Calculated properties

Co migration by the vacancy mechanism in Ti2AlN [P63/mmc] (on Al's site, paired with a vacancy of Al) was studied in HSE06 on r2SCAN geometries (remark: a hybrid on so coarse a k-mesh is unreliable in a metal), where its magnetic moment of Co (at the transition state) equals 1.88 μB.